Computed values

crystal & symmetry & system & method & remark & result \\
\hline
ordered Mg$_{0.25}$Zn$_{0.625}$Cd$_{0.125}$Se & P1, No. 1 & dopants close together & r2SCAN+D4 & - & pair interaction energy (negative = attractive) -0.059 eV \\
(001) GdFeO3-type bismuth manganite surface & - & 10.8 Å thick layer & BEEF-vdW & - & net magnetic moment μ 0.80 μ_B/atom \\
Ca$_{4}$PdN$_{2}$ & Cmcm, No. 63 & Sr$_{Ca}$ center (4-fold site), 1/16 substitution & WC & doubtful: it includes the strain energy of another functional's geometry & substitutional energy 0.18 eV \\
tantalum diarsenide & C2/m, No. 12 & neutral Ta$_{As}$ center (8-fold site), 36-atom simulation cell, Ta-rich chemical potentials & DFT-r2SCAN & - & defect formation enthalpy ΔH$_{f}$ 2.49 eV \\